Compound & Symmetry & Theory & min. optical phonon freq. at Γ (imag. as negative) [cm^-1] \\
\hline
cubic YLa$_{6}$Se$_{8}$ & No. 225 & HSE06 & 66.69 \\
tetragonal Nb$_{2}$TiC$_{2}$ & No. 127 & PET-OMat-S (machine-learned potential) & 129.3 \\
tetragonal Al$_{2}$NiPt & No. 119 & SevenNet-0 (machine-learned potential) & 97.98 \\
trigonal Mg$_{2}$GeO$_{4}$ & No. 164 & SevenNet-l3i5+D3(BJ) (machine-learned potential) & 114.8 \\
tetragonal Cu$_{2}$UGe$_{2}$ & No. 129 & PET-OMat-S (machine-learned potential) & 35.75 \\
rhombohedral NbZrMoN$_{2}$ & No. 160 & PET-OMat-S (machine-learned potential) & 25.68 \\
tetragonal Cu$_{2}$Pt$_{5}$Zr & No. 139 & EAM (force field) & 69.58 \\
tetragonal W$_{4}$Zr$_{5}$ & No. 139 & PET-OMAD-S (machine-learned potential) & 67.12 \\
Zn3PdGa2Al3 & P-62m & GGA-PBEsol & 48.80 \\
orthorhombic In$_{4}$AuLiBa$_{2}$ & No. 38 & PET-OMat-S (machine-learned potential) & 45.69 \\
monoclinic In$_{6}$Cr$_{6}$P$_{2}$N & No. 12 & PET-OMat-S (machine-learned potential) & -84.38 \\
tetragonal Co$_{2}$Nb$_{5}$ & No. 139 & GGA-PBEsol & 53.31 \\
orthorhombic Co$_{2}$Ru$_{3}$Mo$_{3}$ & No. 25 & MACE-MPA-0 (machine-learned potential) & 71.70 \\
Ti8Ni3Ag & P4/mmm & PET-OMat-S (machine-learned potential) & 55.39 \\
hexagonal La$_{2}$O$_{2}$S & No. 164 & GGA-PBEsol & 105.5 \\
tetragonal AlGa$_{4}$Co$_{5}$ & No. 123 & GGA-PBEsol & 84.72 \\